Calculated properties

formula	symmetry	method	volume per atom [Å^3/atom]
Ti₂RhS₄	C2/m	r²SCAN	16.5